Calculated properties

monoclinic Ba6BiS2I3 [C2/m]; r2SCAN+rVV10; 5p orbital population per Ba atom (occupied states) 6.0; occupied Ba 5p band center relative to the Fermi level -14.91 eV; 6s orbital population per Bi atom (occupied states) 1.8; occupied Bi 6s band center relative to the Fermi level -10.57 eV; 6p orbital population per Bi atom (occupied states) 5.0; occupied Bi 6p band center relative to the Fermi level -2.07 eV
orthorhombic PbCo(SeO3)2 [Pna21]; r2SCAN+U; formation energy per atom -1.17 eV per atom